Computed values

PBEsol run on tungsten [Im-3m, no. 229], Ge solute substituting for W at the edge dislocation with Burgers vector 1/2⟨111⟩, Burgers vector 1/2⟨111⟩, line along ⟨112⟩, glide plane (110), one defect per 7.7 Å of line finished: shortest bond length of Ge at the dislocation core = 2.48 Å, net charge of Ge at the dislocation core from Löwdin population analysis = -0.42 e, lowest-energy site to core center distance = 0.9 Å, excess Voronoi cell volume at its preferred segregation site in the solute-free core = -2.8 %